Q: What does r²SCAN+rVV10 give for monoclinic PtMnSe2S2 [Cm, monoclinic] (periodic 1/1 multilayer)?
A: The R at 589 nm is 43.12 %, the refractive index at 589 nm is 3.700, the extinction coefficient κ (λ = 589 nm) is 1.982, the refractive index at 193 nm is 1.662 and the extinction coefficient κ (λ = 193 nm) is 1.194.

Q: What does HSE06+BSE give for monoclinic ordered Sc0.5In0.25Al0.25N [Pm, monoclinic]?
A: The R at 589 nm is 20.42 % and the refractive index at 589 nm is 2.649.

Q: What does DFT-LDA give for tetragonal RuSi2 [P4/mmm, tetragonal]?
A: The R at 589 nm is 37.40 %, the refractive index at 589 nm is 3.617, the extinction coefficient κ (λ = 589 nm) is 1.339, the refractive index at 193 nm is 2.292 and the extinction coefficient κ (λ = 193 nm) is 2.876.

Task: estimate the DFT (PBEsol) result for tetragonal IrRuLaAsSi [P4mm, tetragonal] (periodic 1/1 multilayer).
Answer: R at 589 nm 46.71 %, refractive index at 589 nm 3.641, extinction coefficient κ (λ = 589 nm) 2.407, refractive index at 193 nm 2.157 and extinction coefficient κ (λ = 193 nm) 2.187

Task: estimate the r2SCAN meta-GGA result for tetragonal ordered Ta0.5Nb0.5MnNi2 [P4/nmm, tetragonal] (periodic 2/2 multilayer).
Answer: R at 589 nm 54.49 %, refractive index at 589 nm 4.285, extinction coefficient κ (λ = 589 nm) 3.119, refractive index at 193 nm 0.937 and extinction coefficient κ (λ = 193 nm) 2.362

Q: What does HSE06+BSE give for triclinic HfZr2GeO8 [P-1, triclinic] (periodic 2/2 multilayer)?
A: The R at 589 nm is 14.67 % and the refractive index at 589 nm is 2.241.

Task: estimate the r2SCAN meta-GGA result for orthorhombic AgPdRhHf [Pmmm, orthorhombic].
Answer: R at 589 nm 59.37 %, refractive index at 589 nm 5.689, extinction coefficient κ (λ = 589 nm) 3.356 and extinction coefficient κ (λ = 193 nm) 1.993

Task: estimate the r2SCAN meta-GGA result for cubic CuCo4Nb [F-43m, cubic].
Answer: R at 589 nm 59.60 %, refractive index at 589 nm 3.334 and refractive index at 193 nm 0.870

Task: estimate the rMS-RPBEl result for orthorhombic SnAg5 [Cmmm, orthorhombic].
Answer: R at 589 nm 74.41 %, refractive index at 589 nm 1.257, extinction coefficient κ (λ = 589 nm) 3.815, refractive index at 193 nm 1.056 and extinction coefficient κ (λ = 193 nm) 1.480

Q: What does r2SCAN meta-GGA give for KNbO3 [P4mm]?
A: The R at 589 nm is 17.47 %, the refractive index at 589 nm is 2.436, the extinction coefficient κ (λ = 589 nm) is 0.000, the refractive index at 193 nm is 0.831 and the extinction coefficient κ (λ = 193 nm) is 0.806.
As measured, KNbO3 (Amm2) has a refractive index of 2.21 (single crystal).

Q: What does MS-B86bl give for trigonal barium disilicide?
A: The R at 589 nm is 40.29 %, the refractive index at 589 nm is 3.246, the extinction coefficient κ (λ = 589 nm) is 1.928, the refractive index at 193 nm is 1.052 and the extinction coefficient κ (λ = 193 nm) is 2.263.

Q: What does HSE06 hybrid DFT give for cubic SrTiO3 [Pm-3m] (remark: doubtful: two programs disagree under PBEsol)?
A: The R at 589 nm is 14.43 % and the extinction coefficient κ (λ = 193 nm) is 1.533.

Task: estimate the DFT-LDA result for Cu3Sn [P63/mmc].
Answer: R at 589 nm 68.29 %, refractive index at 589 nm 2.514, extinction coefficient κ (λ = 589 nm) 4.400, refractive index at 193 nm 1.161 and extinction coefficient κ (λ = 193 nm) 2.125

Q: What does revTPSS give for VCr2 [Fd-3m]?
A: The R at 589 nm is 67.23 %, the refractive index at 589 nm is 4.591, the extinction coefficient κ (λ = 589 nm) is 4.979, the refractive index at 193 nm is 1.006 and the extinction coefficient κ (λ = 193 nm) is 2.441.

Task: estimate the r2SCAN meta-GGA result for UNi4Sn [F-43m].
Answer: R at 589 nm 57.46 %, refractive index at 589 nm 4.325, extinction coefficient κ (λ = 589 nm) 3.509, refractive index at 193 nm 1.387 and extinction coefficient κ (λ = 193 nm) 2.379

Task: estimate the LAK result for hexagonal MoCrAs4 [P-6m2, hexagonal] (periodic 1/1 multilayer).
Answer: R at 589 nm 45.15 %, refractive index at 589 nm 4.348, extinction coefficient κ (λ = 589 nm) 1.762, refractive index at 193 nm 1.341 and extinction coefficient κ (λ = 193 nm) 2.511